First-principles data

Compound & Space group & Functional & net magnetization [Bohr magnetons per atom] \\
\hline
BaCuGa$_{3}$ & I4mm & r2SCAN & 0.00 \\
SbAs3S6 & P-1 & r²SCAN+rVV10 & 0.00 \\
TcBe$_{3}$ & Pm$\bar{3}$m & PBE & 0.06 \\
SbF$_{3}$ & Aea2 & r2SCAN & 0.00 \\